Simulation summary

| Compound | System | Functional | Remark | Atoms-in-molecules (AIM) charge on O in the ground state [e] | net Bader charge of the core-ionized oxygen atom, core-hole charge included [e] |
|---|---|---|---|---|---|
| α-cristobalite SiO2(101) surface with 2.4 OSi(CH3)3 and 2.4 OH groups per nm² | surface O atom (bonded to H and Si, and to Ga of the adsorbate; 3.4 Å below the adsorbate-free surface's top heavy atom) beside intact adsorbed GaMe3, areal coverage of 0.61 per square nanometer | r2SCAN on r2SCAN+rVV10 geometries | one of several forms of this termination | -1.47 | -1.02 |